crystal	symmetry	system	theory	remark	result
In4Br3Cl	Cm	-	DFT-LDA	-	average electron effective mass 0.23 m₀
trigonal LuSc$_2$N$_3$ (lutetium scandium nitride)	P$\bar{3}$m1	(10$\bar{1}$0) face, 11.2 Å thin film	GGA-PBE	-	mean density of states in a window of roughly ±0.2 eV centred on E$_F$ 0.224 states/eV per atom
orthorhombic LiAg$_3$O$_2$ (lithium silver oxide)	Ibam	neutral Ag vacancy defect (Vac$_\text{Ag}$) (8-fold site), 24-atom cell, μ$_i$ = μ$_i$(pure element)	PET-OMat-S (machine-learned potential)	-	energy of formation 0.46 eV
triclinic SnSi$_2$Ge$_3$	P1	neutral antisite Ge on the Sn sublattice (Ge$_\text{Sn}$) (site 2 of 2), 24-atom cell, μ$_i$ = μ$_i$(pure element)	GGA-PBEsol	doubtful	energy of formation -0.21 eV